Mg2TeSe in P-4m2; TPSSh (remark: doubtful: it includes the strain energy of another functional's geometry); energy relative to the composition-weighted average of MgTe and MgSe in their F-43m forms: 20.58 meV per atom
ordered MgTe0.75Se0.25 in P-43m; DFT-LDA; energy relative to the composition-weighted average of MgTe and MgSe in their F-43m forms: 12.11 meV per atom